Simulation summary

Formula & Case & Method & Remark & E_form (EF = electrode Fermi level, μ referenced to molecular F₂ and N₂) [eV] \\
\hline
F at the N site in amorphous HfO₂ and amorphous SiO₂ between TiN(001) electrodes with 1.7 additional O per nm² & in the electrode's outer plane at interface 1 (with the amorphous HfO2), at a site bonded to 5 Ti, 8.6×10¹³ per cm² & r2SCAN & one site in one model; not checked against measurements & -1.82 \\